DFT results

According to r2SCAN meta-GGA, YNi₄P₂ (P4₂/mnm) has a shear modulus of elasticity of 85 GPa and an elastic modulus of 220 GPa.